Computed values

Compound, System, Functional, Remark, Result
amorphous InGaZnO_x (In/Ga/Zn molar ratio 2/1/3), "Zn atom (bonded to 4 O; 3.06 Å from the defect) at an O vacancy holding two H (charge 0; as two H on metals; the missing O was bonded to 1 Ga and 3 Zn; nearest metals Zn at 1.9 Å, Zn at 2.0 Å, Zn at 2.5 Å, Ga at 3.2 Å and Zn at 3.3 Å)", r²SCAN, "such values missed their lab check; a learned potential made the glass; the sign means little, as η is near 1", ⁶⁷Zn quadrupolar coupling constant C_Q 11.7 MHz; asymmetry parameter η of the electric field gradient tensor 0.97
a-GaZnO (Ga:Zn = 1:2), "Zn atom (bonded to 4 O; 2.55 Å from the defect) at interstitial H (charge +1; as a hydroxyl; nearest metals Ga at 2.4 Å, Zn at 2.5 Å, Zn at 2.5 Å, Zn at 2.7 Å and Zn at 2.7 Å)", LAK on r2SCAN geometries, such values missed their lab check; a learned potential made the glass; includes a lasting rearrangement of the glass, ⁶⁷Zn quadrupolar coupling constant C_Q 24.7 MHz
a-GaZnO (Ga:Zn = 1:5), "Zn atom (bonded to 5 O; 3.58 Å from the defect) at an O vacancy (charge 0; the missing O was bonded to 4 Zn; nearest metals Zn at 1.6 Å, Zn at 1.7 Å, Zn at 1.9 Å, Zn at 2.4 Å and Zn at 3.1 Å)", LAK on r2SCAN geometries, such values missed their lab check; a learned potential made the glass, ⁶⁷Zn quadrupolar coupling constant C_Q 14.2 MHz
amorphous In-Zn oxide (In:Zn = 1:5), "Zn atom (bonded to 4 O at 1.95 to 2.11 Å), defect-free, quenched sample 4", HSE06 on r2SCAN geometries, such values missed their lab check; a learned potential made the glass, ⁶⁷Zn quadrupolar coupling constant C_Q 29.5 MHz
a-GaZnO (Ga:Zn = 1:1), "Zn atom (bonded to 4 O at 1.94 to 2.02 Å) (the lower in coupling of 2 such), no defects, quench #5", HSE06 on r2SCAN geometries, such values missed their lab check; a learned potential made the glass, ⁶⁷Zn quadrupolar coupling constant C_Q 16.5 MHz
a-InZnO (In:Zn = 1:2), "Zn atom (bonded to 3 O; to 4 O without the defect; 3.49 Å from the defect) at interstitial H (charge -1; as a hydroxyl; nearest metals Zn at 2.4 Å, Zn at 2.5 Å, Zn at 2.5 Å, Zn at 2.5 Å and In at 3.1 Å)", r²SCAN, "such values missed their lab check; a learned potential made the glass; it may ionize in a larger cell; metals trap two of the electrons, and in HSE06 such forms are almost never as stable as charge +1; includes a lasting rearrangement of the glass", ⁶⁷Zn quadrupolar coupling constant C_Q -20.1 MHz; asymmetry parameter η of the electric field gradient tensor 0.35